Simulation summary

Within PBEsol, Ga6InAlN8 (P-42m) (+1% biaxial strain in the (001) plane) is found to have an E_strain of 1.617 meV/atom and an average in-plane stress (σxx + σyy)/2 (tensile > 0) of 2.296 GPa. monoclinic GeSi2O6 (C2) ((001) in-plane biaxial strain of +2%) was studied in PET-OMat-S (machine-learned potential), where its E_strain equals 2.897 meV/atom and its average in-plane stress (σxx + σyy)/2 (tensile > 0) equals 1.611 GPa. B2 RuSi ([001] axis strained uniaxially by -4.5%) was studied in PBEsol, where its E_strain equals 40.59 meV/atom and its σ (uniaxial, tension positive) equals -23.91 GPa. Within PBE, orthorhombic Al4P2AsSb (Pmm2) ([001] axis strained uniaxially by +3%) is found to have an E_strain of 5.060 meV/atom and a σ (uniaxial, tension positive) of 2.352 GPa. cubic K2SeBr6 (Fm-3m) ([110] axis strained uniaxially by +0.5%) was studied in PET-OMat-S (machine-learned potential), where its E_strain equals 0.023 meV/atom and its σ (uniaxial, tension positive) equals 0.050 GPa. alpha-NiS (P63/mmc) (shear strain of +2.4% between the [11-20] and [1-100] directions) was studied in CHGNet 0.3.0 (machine-learned potential), where its E_strain equals -0.738 meV/atom and its shear component of the stress tensor equals -0.467 GPa. Within MACE-MPA-0 (machine-learned potential), vacancy-ordered double perovskite Cs2SnCl6 (Fm-3m) ([001] axis strained uniaxially by +1.6%) is found to have an E_strain of 0.445 meV/atom and a σ (uniaxial, tension positive) of 0.245 GPa. Within PET-OMAD-S+D3(BJ) (machine-learned potential), monoclinic CsSrCl3 (Cm) (+1.5% [100] uniaxial strain, lateral dimensions fixed) (remark: doubtful) is found to have an E_strain of 1.036 meV/atom and a σ (uniaxial, tension positive) of 0.565 GPa. Within SevenNet-l3i5 (machine-learned potential), cubic CoNi3Cu8 (Pm-3m) ((110) in-plane biaxial strain of -1.2%) is found to have an E_strain of 0.557 meV/atom and an average in-plane stress (σxx + σyy)/2 (tensile > 0) of -0.726 GPa. Within MACE-MPA-0 (machine-learned potential), orthorhombic PdNiSi2 (Pmc21) ([001] axis strained uniaxially by -1%) is found to have an E_strain of 0.682 meV/atom and a σ (uniaxial, tension positive) of -1.634 GPa. Within PET-OMat-S (machine-learned potential), monoclinic HfSiO4 (P2) (shear strain of +4.5% between the [001] and [010] directions) is found to have an E_strain of 1.947 meV/atom and a shear component of the stress tensor of 0.794 GPa. trigonal WMo2 (P-3m1) (+2.4% [0001] uniaxial strain, lateral dimensions fixed) was studied in EAM (force field), where its E_strain equals 12.53 meV/atom and its σ (uniaxial, tension positive) equals 10.32 GPa. Within LDA, orthorhombic KAlRu2O6 (Imm2) (+1% biaxial strain in (001), no Poisson relaxation) is found to have an E_strain of 3.029 meV/atom and an average in-plane stress (σxx + σyy)/2 (tensile > 0) of 4.499 GPa. Within r2SCAN, a nanosheet of ordered MoS1.5Se0.5 (+1.2% in-plane biaxial strain) is found to have an E_strain of 4.101 meV/atom and a mean normal membrane stress (tension positive) of 1.931 N/m. NbW2ReS8 (Pmm2) (-2.4% biaxial strain in the (010) plane) was studied in r2SCAN+D3(BJ) (remark: doubtful), where its E_strain equals 18.30 meV/atom. Within MACE-MPA-0 (machine-learned potential), tetragonal HgZnSiSe2S2 (P-4) ((110) in-plane biaxial strain of -3%) is found to have an E_strain of 10.25 meV/atom and an average in-plane stress (σxx + σyy)/2 (tensile > 0) of -2.296 GPa.